{"compound": "the aqueous half-reaction [Ru(NH3)5(H2O)2]⁴⁺ + e⁻ ⇌ [Ru(NH3)5(H2O)]³⁺ + H2O", "method": "r2SCAN-D4/SMD//B3LYP-D4 with no outer waters and a literature proton hydration energy", "remark": "the same calculation in ωB97M-V/SMD missed its lab check; the method's mean absolute error on like measurements is 0.26 V", "E°_red (vs. SHE) [V]": 2.31}
{"compound": "reduction half-reaction of [TiF3(OH)2]⁻ in aqueous solution, [TiF3(OH)2]⁻ + H2O + H⁺ + e⁻ → [TiF3(OH)(H2O)2]⁻", "method": "ωB97M-V/C-PCM//B3LYP-D4 with no outer waters", "remark": "the same calculation in ωB97M-V/SMD missed its lab check", "E°_red (vs. SHE) [V]": -0.44}
{"compound": "aqueous half-reaction [CeF2(H2O)7]²⁺ + e⁻ ⇌ [CeF2(H2O)6]⁺ + H2O", "method": "r2SCAN-D4/SMD//B3LYP-D4 with no outer waters and a literature proton hydration energy", "remark": "the same calculation in ωB97M-V/SMD missed its lab check; the method's mean absolute error on like measurements is 0.26 V; Ce's f orbital was held fixed, which can move it by several kJ/mol", "E°_red (vs. SHE) [V]": 0.77}
{"compound": "electrode reaction [WO2Cl2(OH)(H2O)]⁻ + H⁺ + e⁻ ⇄ [WOCl2(OH)2(H2O)]⁻ (aqueous)", "method": "ωB97M-V/C-PCM//B3LYP-D4 with no outer waters", "remark": "the same calculation in ωB97M-V/SMD missed its lab check", "E°_red (vs. SHE) [V]": -0.09}
{"compound": "0/−1 couple [WO2Cl(OH)(H2O)2]/[WOCl(OH)3(H2O)]⁻ in water", "method": "LC-ωPBE-D3(BJ)/SMD//B3LYP-D4 with no outer waters and a literature proton hydration energy", "remark": "the same calculation in ωB97M-V/SMD missed its lab check; the method's mean absolute error on like measurements is 0.44 V", "E°_red (vs. SHE) [V]": -0.33}
{"compound": "half-reaction [GeF2(OH)2(H2O)2](aq) + 2 e⁻ ⇌ [GeOF2]²⁻(aq) + 3 H2O", "method": "DLPNO-CCSD(T)/CBS//B3LYP-D4 plus ωB97M-V/SMD solvation with no outer waters and a literature proton hydration energy", "remark": "the same calculation in ωB97M-V/SMD missed its lab check; the method's mean absolute error on like measurements is 0.29 V", "E°_red (vs. SHE) [V]": -0.72}
{"compound": "0/−1 couple [WO2Cl2(H2O)2]/[WOCl2(OH)2(H2O)]⁻ in water", "method": "r2SCAN-D4/SMD//B3LYP-D4 with no outer waters and a literature proton hydration energy", "remark": "the same calculation in ωB97M-V/SMD missed its lab check; the method's mean absolute error on like measurements is 0.26 V", "E°_red (vs. SHE) [V]": -0.27}
{"compound": "electrode reaction [WOCl(OH)3(H2O)]⁻ + H⁺ + e⁻ ⇄ [WCl(OH)4(H2O)]⁻ (aqueous)", "method": "PBE0-D3(BJ)/SMD//B3LYP-D4 with 12 explicit outer waters", "remark": "the method's mean absolute error on like measurements is 0.19 V", "E°_red (vs. SHE) [V]": -0.74}
{"compound": "the aqueous half-reaction [Ce(SO4)(H2O)7]²⁺ + e⁻ ⇌ [Ce(SO4)(H2O)7]⁺", "system": "ligand, in any protonation state: sulfate", "method": "ωB97M-V/C-PCM//B3LYP-D4 with no outer waters and a literature proton hydration energy", "remark": "the same calculation in ωB97M-V/SMD missed its lab check", "E°_red (vs. SHE) [V]": 2.48}
{"compound": "aqueous half-reaction [Ir(NH3)4(H2O)2]⁴⁺ + e⁻ ⇌ [Ir(NH3)4(H2O)2]³⁺", "method": "r2SCAN-D4/SMD//B3LYP-D4 with 12 explicit outer waters", "remark": "the method's mean absolute error on like measurements is 0.30 V; a structure keeps a stray imaginary mode; a species often fell apart among outer waters", "E°_red (vs. SHE) [V]": 1.68}
{"compound": "aqueous redox pair [Cu(C7H6N2)(H2O)5]²⁺ / [Cu(C7H6N2)(H2O)2]⁺ + 3 H2O", "system": "ligand, in any protonation state: benzimidazole", "method": "ωB97M-V/C-PCM//B3LYP-D4 with no outer waters and a literature proton hydration energy", "remark": "the same calculation in ωB97M-V/SMD missed its lab check", "E°_red (vs. SHE) [V]": 1.02}
{"compound": "aqueous [WOF4(H2O)]⁻/[WF4(OH)2]²⁻ couple", "method": "LC-ωPBE-D3(BJ)/SMD//B3LYP-D4 with no outer waters and a literature proton hydration energy", "remark": "the same calculation in ωB97M-V/SMD missed its lab check; the method's mean absolute error on like measurements is 0.44 V", "E°_red (vs. SHE) [V]": -1.29}